First-principles data

| formula | space group | case | functional | remark | result |
|---|---|---|---|---|---|
| bare tetragonal SrTiO3(001), SrO-ended | - | ordered monolayer of C6H6O (R-OH → RO* + H*, R = phenyl, H* on a surface anion), 4.95 molecules per nm², 3 per cell | rev-vdW-DF2 | this kind of calculation missed its lab check; such changes were mostly too negative | change in work function after coating, taken as the vacuum-level step with band bending neglected 2.76 eV |
| adsorbed Mn monomer on compressively strained Cu(110) (3%, biaxial) | - | - | transition-state theory on RPBE with r2SCAN+rVV10's prefactor | not checked against measurements; the prefactor is assumed, and may be tenfold off | rate constant kex(25 °C) per path for exchange with a surface atom 4e+10 s⁻¹; rate constant kex(100 °C) per path for exchange with a surface atom 8.8e+10 s⁻¹ |
| amorphous In-Ga-Zn oxide (In:Ga:Zn = 1:2:1) | - | O atom (bonded to 3 In and 1 Ga at 1.84 to 2.34 Å), defect-free, quenched sample 6 | HSE06 on r2SCAN geometries | such values missed their lab check; a learned potential made the glass | ¹⁷O quadrupole coupling C_Q (eQV_zz/h) 3.13 MHz |
| Ge | - | nitrogen-vacancy complex, at the measured lattice, charge 0, spin 1/2, about Cs symmetry, nucleus: Ge with 4 Ge at 2.45 to 2.46 Å, 4.13 Å from the atom with the most spin | DD-PBE0 on HSE06 geometries | probably depends on the cell's size; sensitive to the k-mesh | N↑ − N↓ in the atom's Voronoi cell 0.033 electrons |
| HfZrO₄ | P2₁, #4 | rhenium incorporated on the zirconium sublattice, an ordered alloy | r2SCAN meta-GGA | the spin is unsure | μ_Re in the PAW sphere at defect charge state q = -2 0.93 μ_B |
| polar orthorhombic (Pca21) HfO2 with Y on 3.12% of the cation sites and P on 3.12% of the cation sites | - | stress-free, one quasi-random Hf30YPO64 cell, single domain, axis 1 the long one and 3 along the polarization as counted from fluorite | r2SCAN+rVV10 | - | clamped-ion piezoelectric coefficient e33 0.56 C m⁻²; internal-strain term of e33 -1.79 C m⁻²; clamped-ion component C33 of the elastic tensor 446 GPa |
| Ta3N5 | Cmcm | Co on Ta's site, on the 4c site with 6 N neighbours at a mean 2.08 Å | r2SCAN with HSE06 band edges | this method missed its lab check on levels | ZPL of the conduction-band-to-defect transition (initial charge state +3) 1.17 eV; reorganisation energy λ for electron capture by a centre of charge +3 0.78 eV; ⟨ħω⟩ (e⁻ capture, initial q = +3) 59 meV; classical CC-diagram barrier to nonradiative electron trapping by a defect of charge +3 0.05 eV |
| Si₃N₄ on polar-face Al₀.₂₅Ga₀.₇₅N | - | N atom (bonded to 3 Ga at 1.84 to 1.85 Å; 0.0 Å from the defect's centre; 1.0 Å into the Al0.25Ga0.75N from the interface at the N face (000-1) of Al0.25Ga0.75N) at an N dangling bond (backed by three Ga) (charge -1; 1.0 Å into the Al0.25Ga0.75N from the interface at the N face (000-1) of Al0.25Ga0.75N) in a stack | HSE06 ΔSCF | atoms' shifts narrowly missed their lab check; one small model of the interface | N 1s binding energy shift with respect to the same atom without the defect -2.44 eV |